Computed values

We ran r2SCAN meta-GGA on ReRb2Cs3O6 (space group C2/m, #12) and found that its electron effective mass is 0.98 m_e.
We ran r2SCAN+rVV10 on Cu2Bi5Cs3S10 (space group Pnnm, #58) and found that its C44 is 17.8 GPa, its C55 is 27.7 GPa and its C66 is 14.1 GPa.
When Y8IrGa2 (space group C2/m) is calculated with r2SCAN meta-GGA, the L* value is 77, the CIELAB a* is 2, the b* (CIELAB color) is 5 and the C* is 5.
We ran r2SCAN meta-GGA on Y3Au2Al3 (space group P-62m) and found that its DOS at E_F with SOC is 0.55 per eV per atom.
When BaPbTeO6 (space group P312) is calculated with r2SCAN + SOC, the SOC-induced valence-band spin splitting is 6 meV and the SOC-induced conduction-band spin splitting is 0.00 meV.
When C10H8CuN2O6V2 (space group P-1, #2) is calculated with r2SCAN+rVV10, the ratio of bulk to shear moduli (K/G) is 2.09, the longitudinal speed of sound is 4.32 km/s, the shear sound velocity is 2.33 km/s, the average sound velocity is 2.60 km/s, the characteristic Debye temperature Θ is 356 K and the minimum lattice thermal conductivity κ_min is 1.1 W/(m K).
When YVFe4 (space group F-43m) is calculated with r2SCAN meta-GGA, the C11 is 180 GPa, the C12 is 86.0 GPa and the C44 is 67.6 GPa.
We ran r2SCAN meta-GGA on MoNb3Ta4 (space group P4/mmm, #123) (remark: metallic, and in good metals electrons carry most of the heat) and found that its κ_el at 300 K from the Wiedemann–Franz relation is 41 W/(m K), its ratio of bulk to shear moduli (K/G) is 3.96, its longitudinal speed of sound is 4.54 km/s, its shear sound velocity is 1.97 km/s, its average sound velocity is 2.23 km/s, its characteristic Debye temperature Θ is 255 K and its minimum lattice thermal conductivity κ_min is 0.70 W/(m K).
We ran r2SCAN meta-GGA on GaPdIrHf (space group F-43m, #216) and found that its Drude plasma frequency is 5.00 eV, its root-mean-square Fermi velocity is 5.60 ×10⁵ m/s and its ρ_0 × λ is 11.7 ×10⁻¹⁶ Ω m².
When FeSe3O9 (space group Cc, #9) is calculated with r2SCAN+U, the enthalpy of formation is -0.82 eV atom⁻¹.
When W2BiErO9 (space group Pnma, #62) is calculated with HSE06 hybrid DFT (remark: 4f levels left out), the calculated bandgap is 4.19 eV.
When Mn2Pd3O8 (space group C2/m) is calculated with r2SCAN+U, the electron effective mass is 1.50 m_e.